Calculated properties

[transition-state theory on optB88-vdW//r²SCAN+rVV10] a-Si3N4 slab terminated by NH2 (4.3 nm⁻²) and NH (4.3 nm⁻²), reaction N-H* + SiMe2Cl2 → N-SiMe2Cl* + HCl (SiMe2Cl2 = dichlorodimethylsilane), 1.16 nm² slab cell, gas phase at 10 Pa (remark: r2SCAN+rVV10 missed its lab check on sticking probabilities; its edge-sharing tetrahedra may be unusually reactive; one patch of a glass that a learned potential made; other bonds change too; the adsorbed by-product has given its proton to another atom; the slab has a lower form): log₁₀ of the net reaction rate per surface site (s⁻¹) at 150 °C, side reactions ignored = -0.7, log₁₀ of the net reaction rate per surface site (s⁻¹) at 250 °C, side reactions ignored = -0.8, log₁₀ of the net reaction rate per surface site (s⁻¹) at 350 °C, side reactions ignored = -0.8, log₁₀ of the net reaction rate per surface site (s⁻¹) at 450 °C, side reactions ignored = -0.8
[LAK on r²SCAN geometries] a-InGaZnO (In:Ga:Zn = 1:1:4), O atom (bonded to 1 In and 3 Zn; 3.02 Å from the defect) at an O vacancy holding one H (charge +1; as H on metal; the missing O was bonded to 4 Zn; nearest metals Zn at 2.1 Å, Zn at 2.3 Å, Zn at 2.4 Å, Zn at 2.6 Å and Zn at 3.3 Å) (remark: such values missed their lab check; a learned potential made the glass; includes a lasting rearrangement of the glass): ¹⁷O QCC (C_Q) = 2.25 MHz
[CCSD(T)//ωB97X-D3(BJ)] gaseous Hf(OEt)2, name: diethoxohafnium (remark: not checked against measurements): vertical IP = 6.56 eV, adiabatic ionisation energy = 6.25 eV, adiabatic electron affinity (AEA) = 0.11 eV, vertical electron detachment energy of the anion = 0.33 eV
[optB88-vdW//rev-vdW-DF2] CH2CH(CH)O adsorbed on the Rh (211) facet (remark: the same calculation in rev-vdW-DF2 missed its lab check): energy of formation from CH4(g), H2O(g) and H2(g) = 2.92 eV
[r²SCAN on r²SCAN+rVV10 geometries] bare NiAl(110), intact adsorbed GaCl3, coverage 1.08 per nm² (remark: at best metastable, as a reacted form is lower): post-adsorption work function φ = 5.57 eV
[r²SCAN ΔSCF] a-InGaZnO (In:Ga:Zn = 3:1:2), O atom (of a hydroxyl; neighbours In at 2.11 Å (which has 5 O), In at 2.14 Å (6 O); H at 0.988 Å; 0.99 Å from the defect) at interstitial H (charge +1; as a hydroxyl; nearest metals In at 2.4 Å, In at 2.6 Å, In at 2.8 Å, In at 2.9 Å and In at 3.4 Å) (remark: a learned potential made the glass; without the cell's charged background, about 0.2 eV higher per unit of positive charge): O 1s XPS binding energy shift vs. the mean over O atoms in the defect-free film = 1.07 eV
[r²SCAN] interstitial H in amorphous In-Ga-Zn oxide (In:Ga:Zn = 5:1:6), charge +1, as a hydroxyl whose O is bonded to Zn at 2.10 Å, In at 2.25 Å, In at 2.32 Å, with the next O 2.27 Å from H (remark: a learned potential made the glass; this method's wavenumbers just missed their lab check): O-H stretching vibration wavenumber without anharmonic correction = 3602 1/cm, bond length d(O-H) = 0.973 Å, q_Bader(H) = 0.56 e
[scalar-relativistic r²SCAN] manganese–bismuth neutral-atom pair in isolation, lowest-lying state found, measured from the free-atom dissociation limit (remark: not checked against measurements; lacks spin-orbit coupling, which matters here): E_int at R = 1 Å = 198.9 eV, E_int at R = 1.1 Å = 131.6 eV, E_int at R = 1.2 Å = 87.02 eV, E_int at R = 1.3 Å = 57.60 eV, E_int at R = 1.4 Å = 38.13 eV, E_int at R = 1.5 Å = 24.87 eV
[RPBE] Ru at the fcc Cu Σ5 (210)[001] symmetric tilt GB, solute coverage of one atom per 0.86 nm² (remark: only its sign in r2SCAN was checked against measurements): Rice-Wang change in work of separation per solute atom, solute left in its as-cleaved position (negative if embrittling) = 0.97 eV
[PBE0-D3(BJ)/SMD//B3LYP-D4] aqueous cleavage of the Si-Cl bond of Si(OSiH3)2(OH)-Cl (a cluster model of SiO2 with leftover Cl) by HF, microsolvated by 3 extra waters, 1 mol/L etchant, associative route (remark: this method missed its lab check; in ωB97M-V/SMD it lies below a neighboring minimum, so is no barrier from that side): ΔG(isolated reactants → transition state 2) for cleavage of the Si–Cl bond at 25 °C = 26.5 kJ mol⁻¹
[ωB97M-V//ωB97X-D3(BJ)] gaseous TaO(OMe)3, name: trimethoxooxotantalum: cation energy change on optimisation from the neutral molecule's geometry = -1.05 eV
[r²SCAN] amorphous In-Zn-O with In:Zn = 1:1, O atom (bonded to 3 In and 1 Zn; to 1 In and 3 Zn without the defect; 1.48 Å from the defect) at interstitial H (charge -1; as a hydroxyl; nearest metals Zn at 2.0 Å, In at 2.4 Å, In at 2.7 Å, In at 2.7 Å and In at 3.0 Å) (remark: such values missed their lab check; a learned potential made the glass; metals trap two of the electrons, and in HSE06 such forms are almost never as stable as charge +1): ¹⁷O QCC (C_Q) = 3.31 MHz, quadrupole asymmetry parameter η = 0.31
[r²SCAN-D4//ωB97X-D3(BJ)] gaseous Mo(PhEt)(CO)3, name: tricarbonyl(ethylbenzene)molybdenum (remark: not checked against measurements): vertical IP = 7.49 eV, adiabatic ionisation energy = 7.20 eV, adiabatic electron affinity (AEA) = 0.56 eV, vertical electron detachment energy of the anion = 1.07 eV
[r²SCAN] heavily carbon-doped SiGe (F-43m, 1.5×10²¹ dopant atoms/cm³ on 6.25% of the germanium sites), ordered-alloy model without spin-orbit coupling, periodic arrangement of neutral dopant atoms, undoped bulk r2SCAN cell dimensions (remark: not checked against measurements): valence-band shift ΔE_v relative to the undoped crystal, aligned at the host cores = -0.037 eV, VBM spectral weight = 91 %, C contribution to the valence band maximum = 2.4 %, ΔE_C on doping (host-core aligned) = -0.047 eV, Bloch character retained by the conduction band edge = 93 %, carbon character of the conduction band edge = 1.9 %
[TASK] O-vacancy defect near the interface of an amorphous Al2O3 film on amorphous InGa3Zn2O8, 1.9 Å from interface 2 in a-Al2O3, coordinated by 2 Al (remark: one site in one model; one charge is only metastable; not converged with the cell's size; a lower structure may be missing; the same calculation in HSE06 missed its lab check): defect level (+2/+1) above E_V of a-InGa3Zn2O8 = 3.97 eV, defect level (+2/0) above E_V of a-InGa3Zn2O8 = 3.33 eV
[r²SCAN ΔSCF on r²SCAN+rVV10 geometries] ZrO2(-111) (monoclinic, hydroxylated, bridging OH at 4.5 nm⁻²), O atom (in C9H17N2O3Zr; bonded to O and C; one of 2 alike) of the adsorbed product of the step O-Zr(C5H5)(NMe2)2* + O3 → O-Zr(NMe2)2(C5H5O3)* (earlier: ZrCp(NMe2)3 binds at O-H and loses NMe2 as HNMe2), adsorption density 0.75 nm⁻² (remark: not checked against measurements; the product may have lower forms): O 1s core-level shift in the initial-state approximation (referenced to O bonded to O in gas-phase O3) = -1.64 eV
[r²SCAN + SOC + Boltzmann transport] Pd2B (space group Pnnm) (remark: the same calculation in r2SCAN missed its lab check): ρ_ph along the a axis at 295 K = 10.5 micro-ohm cm, ρ_ph along the b axis at 295 K = 7.86 micro-ohm cm, phonon-limited electrical resistivity along c at 295 K = 23.1 micro-ohm cm, direction-averaged phonon-limited resistivity at 295 K = 11.3 micro-ohm cm
[rev-vdW-DF2] the reaction TaI2* → TaI* + I* on N-terminated ε-TaN(10-11) (remark: this method missed its lab check): reaction barrier measured from the adsorbed reactant = 0.12 eV
[one-shot HSE06 on r²SCAN+rVV10 orbitals and geometries] a free-standing (100) film of 8 cation layers cut from body-centred tetragonal (P42/mnm) GaN, indexed on a 5.5 × 5.5 × 3.2 Å cell, bare (remark: not checked against measurements; the k-mesh can miss a band edge): electron affinity from the bulk CBM, averaged over both surfaces = 3.33 eV
[r²SCAN + SOC + Boltzmann transport with a constant relaxation time] ordered ZrSb0.5P0.5 (space group P63/mmc), r2SCAN-relaxed structure (remark: the same calculation in r2SCAN missed its lab check on Hall coefficients for a constant mean free path): ordinary Hall coefficient R_0 at 295 K in a weak field parallel to a (negative for electron-like carriers) = -9.40 ×10⁻¹⁰ m³/C, ordinary part of the weak-field Hall coefficient at 295 K for H//c (R_H < 0 if electron-like) = -5.24 ×10⁻¹⁰ m³/C, directionally averaged low-field Hall coefficient R_0 at T = 295 K = -8.01 ×10⁻¹⁰ m³/C
[rev-vdW-DF2] reaction SiI* + H* → HI* + Si* on Si-terminated TiSi(210) (axes b < c < a) (remark: this method missed its lab check; the saddle is only one stage's, and another may be higher; DFT didn't follow the whole path): ΔE‡ from the separately adsorbed reactants = 1.74 eV
[r²SCAN+rVV10] clean (010)-oriented NiSi surface (Pnma convention, b shorter than a and c), C atom (bonded to 3 H and Si; one of 3 alike) of intact adsorbed SiMe3(OMe), adsorption density 0.89 nm⁻² (remark: the thin slab distorts; the surface is metastable, as it has a lower form): C-H bond length (min) = 1.09 Å, maximum C–H bond length = 1.10 Å, bond length d(C-Si) = 1.85 Å, vertical distance above the highest heavy atom of the adsorbate-free surface = 2.7 Å
[rev-vdW-DF2//r²SCAN+rVV10] iPrOH adsorbed on amorphous Al2O3 with 7.2 F per nm², molecular adsorption, coverage 0.90 nm⁻² (remark: not checked against measurements; one small patch, and a learned potential made the glass; the surface is metastable, as it has a lower form): adsorption energy, defined as E(adsorbate/surface) − E(surface) − E(free adsorbate) = -1.62 eV
[B2GP-PLYP-D3(BJ)//ωB97X-D3(BJ)] reaction CHBrI(g) + e⁻ → CBrI⁺(g) + H⁻(g) + e⁻ (remark: not checked against measurements): thermochemical onset at 0 K = 11.60 eV